compound; space group; system; functional; remark; result
Fe4Co2SnSi; P-4m2, tetragonal; substitutional germanium impurity at the tin site, 12.5% Ge; GGA-PBEsol; -; "average DOS within approximately ±0.4 eV of the Fermi level 0.720 states/eV per atom; spin polarization P close to the Fermi level -13.45 %; M_tot per cell 79.61 Bohr magnetons; largest single-site spin moment (m_max) 2.739 Bohr magnetons"
NbPdSi; Pnma, orthorhombic; -; MS-B86bl; -; average DOS within approximately ±0.4 eV of the Fermi level 0.545 states/eV per atom
GeC; P3m1, trigonal; substitutional boron impurity at the germanium site (site 5 of 5), 1 in 15; LAK; doubtful: it includes the strain energy of another functional's geometry; substitution energy 1.37 eV
In5SnSbAs2Te; P1, triclinic; -; BEEF-vdW; doubtful: it includes the strain energy of another functional's geometry; ΔE_f -0.14 eV atom⁻¹
Sc2MoGa5; I4mm, tetragonal; (100) surface plane, 6.1 Å film; r2SCAN meta-GGA; -; average DOS within approximately ±0.2 eV of the Fermi level 0.601 states/eV per atom
PbZnSeTe; P3m1, trigonal; atomically thin sheet, 3 layers; HSEsol; doubtful; E_vac − E_VBM 5.46 eV
hexagonal WSi2; -; substitutional aluminum impurity at the silicon site, 1 in 18; MACE-MPA-0 (machine-learned potential); -; substitution energy 0.03 eV
BaMgO2; P4/nmm, tetragonal; (100) surface plane, 7.8 Å film; r2SCAN meta-GGA; -; E_vac − E_VBM 4.09 eV
Pd9Ni2Te; P4/mmm, tetragonal; substitutional manganese impurity at the palladium site (site 2 of 4), 1 in 18; SOGGA11; -; "average DOS within approximately ±0.4 eV of the Fermi level 1.294 states/eV per atom; spin polarization P close to the Fermi level -21.53 %; M_tot per cell 8.654 Bohr magnetons; largest single-site spin moment (m_max) 3.773 Bohr magnetons"
MnGa2S2Se2; P1; In substituting for Ga (site 2 of 2), 1 in 10; HSE06 hybrid DFT; -; "theoretical widest gap in the density of states around E_F 2.715 eV; theoretical HOMO-LUMO gap 2.715 eV; M_tot per cell 25 Bohr magnetons; largest single-site spin moment (m_max) 4.499 Bohr magnetons"
orthorhombic FeSi2; -; substitutional copper impurity at the silicon site (site 1 of 2), 1 in 16; GGA-PBEsol; doubtful: the moment doesn't fit the electron count, so bands are partly filled on this k-mesh; "M_tot per cell 1.361 Bohr magnetons; largest single-site spin moment (m_max) 0.473 Bohr magnetons"
GaAlSb2; P-4m2; neutral Ga vacancy (site 2 of 2), 48-atom cell, from the pure elements; GGA-PBEsol; doubtful; formation enthalpy 2.03 eV
CoPSe; P2_1/c, monoclinic; -; BEEF-vdW; doubtful: it includes the strain energy of another functional's geometry; ΔE_f -0.38 eV atom⁻¹
AgCuGa4; P4/mmm, tetragonal; (101) surface plane, 3.4 Å film; HSE06 hybrid DFT; -; WF 4.31 eV
Pd2AuAgSn4; P-3m1, trigonal; neutral vacant gold site, 32-atom cell; HSEsol; -; average DOS within approximately ±0.4 eV of the Fermi level 0.359 states/eV per atom
titanite-type CaGe2O5; C2/c, monoclinic; -; HSE06 hybrid DFT; -; "theoretical widest gap in the density of states around E_F 4.609 eV; theoretical HOMO-LUMO gap 4.609 eV"
GaAl2As3; Pmn2_1, orthorhombic; (100) surface plane, 12.1 Å film; MS2; -; EA 4.18 eV
Ge7SbSi16; C2/m; close pair; r2SCAN meta-GGA; -; pairwise interaction energy ΔE_int (positive = repulsive) 0.229 eV
Hf5Pt3; I4/mcm, tetragonal; neutral vacant platinum site (8-fold site), 32-atom cell; mBEEF; -; average DOS within approximately ±0.4 eV of the Fermi level 1.012 states/eV per atom
YScTe; P4/nmm; neutral Sc-on-Y antisite, 24-atom cell; HSE06 hybrid DFT; -; average DOS within approximately ±0.4 eV of the Fermi level 0.686 states/eV per atom
ReCr5; P-1, triclinic; -; r2SCAN meta-GGA; -; Debye temperature (elastic) 547.1 K
La3NiSi3; Imm2, orthorhombic; (010) surface plane, 4.3 Å film; HSE06 hybrid DFT; -; average DOS within approximately ±0.2 eV of the Fermi level 0.798 states/eV per atom
MoVS4; -; substitutional iodine impurity at the sulfur site (next to 2 Mo and 1 V) in a sheet, 1 in 24; r2SCAN meta-GGA; doubtful; WF 5.71 eV
YScAgCu; P4mm, tetragonal; substitutional lithium impurity at the copper site, 1 in 8; r2SCAN+SOC; -; average DOS within approximately ±0.4 eV of the Fermi level 0.740 states/eV per atom
Tl2PtCl4Br2; I4/mmm; -; HSE06 hybrid DFT; -; effective mass of electrons 0.60 m0
CaLaAgSe3; P21/m; S substituting for Se (next to 1 Ag), 1 in 12; HSE06 hybrid DFT; -; "theoretical widest gap in the density of states around E_F 1.589 eV; theoretical HOMO-LUMO gap 1.589 eV"
Fe6BSi2; P31m, trigonal; neutral vacant iron site (14-fold site), 27-atom cell; r2SCAN meta-GGA; -; maximum atomic displacement in the host lattice 0.098 Å
RuCuO4; P2_1/c, monoclinic; -; r2SCAN meta-GGA; -; cell volume per atom 10.1 Å^3/atom
Ag2CdGeTe4; I-4, tetragonal; neutral vacant silver site (site 1 of 2), 32-atom cell, from the pure elements; HSE06 hybrid DFT; doubtful: it includes the strain energy of another functional's geometry; formation enthalpy 1.14 eV
In2Ga2AsSb3; P3m1, trigonal; (11-20) surface plane, 11.0 Å film; HSE06 hybrid DFT; -; theoretical minimum direct energy gap 1.133 eV
clinoenstatite-type MgGeO3; -; substitutional phosphorus impurity at the oxygen site (site 2 of 3), 1 in 24; TASK; -; "M_tot per cell 0.995 Bohr magnetons; largest single-site spin moment (m_max) 0.388 Bohr magnetons"
InAu2Bi; Pmmn, orthorhombic; neutral gold on the bismuth site, 32-atom cell, from the pure elements; r2SCAN+rVV10; -; formation enthalpy 0.48 eV